Within DD-RSH-CAM, Sc replacing Mg (ScMg) in MgO in Fm-3m, #225 (remark: this method missed its lab check on levels) is found to have a free-to-bound emission linewidth at 300 K (hole capture in charge state 0) of 0.82 eV. The reaction O-H* + HfCp(NMe2)3 → O-Hf(C5H5)(NMe2)2* + HNMe2 (HfCp(NMe2)3 = (cyclopentadienyl)tris(dimethylamido)hafnium) at a full inhibitor layer of trimethoxy(phenyl)silane (bound by SiPh(OMe)3 + H* → SiC8H11O2* + CH4O; 2.1 per nm²) on amorphous SiO2 with 4.1 OH per 100 Å² of surface (1.45 nm² surface unit cell) was studied in ωB97M-V//r2SCAN+rVV10 (remark: not checked against measurements; one patch of a glass that a learned potential made; the slab has a lower form), where its final-state energy with products adsorbed, relative to reactants at infinite separation equals -0.48 eV and its ΔE, separated reactants → separated products equals -0.48 eV.